| formula | functional | remark | activation energy for migration of the V–vacancy pair on Ru sites along [1-210] [eV] | activation energy for migration of the V–vacancy pair on Ru sites along [10-1-1] [eV] | energy barrier for V interstitial or interstitialcy migration along [1-210] [eV] |
|---|---|---|---|---|---|
| V diffusion along the (10-12)[1-210] symmetric tilt grain boundary in hcp Ru | DFT-PBEsol | the same calculation in r2SCAN missed its lab check | 2.46 | 2.69 | 0.42 |